First-principles data

crystal	space group	case	theory	remark	result
Mo₃Ta (100) surface	C2/m	4.7 Å film	HSE06	-	density of states within about 0.2 eV of the Fermi energy 0.852 states/eV per atom
MoN₂Zr	R-3	neutral V_Mo defect (site 1 of 2), 48-atom cell, from the pure elements	OFR2	doubtful: it includes the strain energy of another functional's geometry	E_form 1.68 eV
In6N3PAs2	P31m	-	PBEsol	-	single-crystal elastic constant C33 155.7 GPa; single-crystal elastic constant C44 22.59 GPa; Voigt-Reuss-Hill Poisson ratio ν_VRH 0.352; empirically estimated Vickers hardness 3.962 GPa; longitudinal wave velocity of the polycrystalline aggregate 4.354 km/s; speed of sound (shear waves, polycrystal) 2.082 km/s
CsPbTlCl6	P312	(11-20) surface, 7.2 Å film	HSE06	-	surface energy σ 0.06 J/m2
CoGaMn₂	F-43m	Mg_Ga defect, 1 in 8	PBEsol+DMFT	-	long-time d-shell moment in the paramagnet (maximum over sites) 3.258 Bohr magnetons; largest instantaneous d-shell moment m_inst 3.486 Bohr magnetons
CuNbTe₂ (001) surface	P2₁/m	6.9 Å film	HISS	-	density of states within about 0.2 eV of the Fermi energy 0.149 states/eV per atom
WRh3	P63/mmc	Ni substituting for W, 1 in 6	optB86b-vdW	-	density of states within about 0.4 eV of the Fermi energy 0.944 states/eV per atom; total spin moment per cell 0.011 Bohr magnetons; highest spin moment of any atom 0.006 Bohr magnetons
O₂Sc (010) surface	C2/m	10.1 Å film	LDA	doubtful: it includes the strain energy of another functional's geometry	surface energy σ 1.66 J/m2
Al₃Pd	Pnma	neutral V_Al defect (site 1 of 2), 32-atom cell, Pd-rich	r2SCAN+SOC	doubtful: it includes the strain energy of another functional's geometry	E_form 0.53 eV
Se₃Sn₂Te	Pm	freestanding sheet, 1 layer	optB88-vdW	doubtful	ionisation energy 5.74 eV
Hf₄S₁₀Sn	C2/m	freestanding sheet, 1 layer	r2SCAN+D3(BJ)	-	electron affinity χ 5.39 eV
Cr₄V₅Zn (110) surface	P4/mmm	4.1 Å film	HSE06	-	density of states within about 0.2 eV of the Fermi energy 0.795 states/eV per atom